compound & space group & case & method & remark & result \\
\hline
BaHgSn & P6_3/mmc & gap: HSE06 & r2SCAN+rVV10, with independent particles & - & layer thickness d (OD = 3, λ = 193 nm) 66 nm; film n at 193 nm 0.90; optical constant k of the film at 193 nm 1.73 \\
CoMoTeO6 & P21212 & - & Boltzmann equation in r2SCAN+U+rVV10 & without scattering by spins & r2SCAN+U BTE lattice thermal conductivity κ_lat at room temperature, averaged over x, y and z 2.60 W m-1 K-1 \\